Computed values

Task: estimate the HSE06 result for MnCdAl4O8 in F-43m.
Answer: volume per atom 10.2 Å³/atom